| Compound | Space group | Theory | Mean atomic volume [Å^3/atom] |
|---|---|---|---|
| InNi3 | Pm-3m, No. 221 | PET-OMat-S (machine-learned potential) | 13.0 |
| Cu2RhBa | R-3m, No. 166 | DFT-PBEsol | 20.9 |